Computed values

BEEF-vdW predicts that AuSbS2 (space group Pm) has a K_0 of 11 GPa.
MN12-SX predicts that alpha-GeTe (space group R3m) (+1% uniaxial strain along [1-100], other dimensions held) has a calculated direct gap E_g,dir of 1.729 eV.
r²SCAN predicts that Ga2O3 (space group C2/m, #12) has a minimum optical phonon frequency ω_min at the Γ point (imaginary modes negative) of 57.58 cm-1.
PBEsol predicts that Cu2AlSi (space group Fm-3m) (remark: doubtful: the cell is unstable against strain in DFT) has an elastic stiffness coefficient c11 of 73.53 GPa, an elastic stiffness coefficient c12 of 140.5 GPa and an elastic stiffness coefficient c44 of -14.06 GPa.